## Al6SbP2As3 (P31m)
SCAN results
remark: doubtful: it includes the strain energy of another functional's geometry
mixing enthalpy with respect to P3m1 Al2PAs and P3m1 Al2SbAs: -4.116 meV atom⁻¹